According to PBEsol, Cu₂MgSiSe₂Te₂ (#42) has a bulk modulus B of 59 GPa.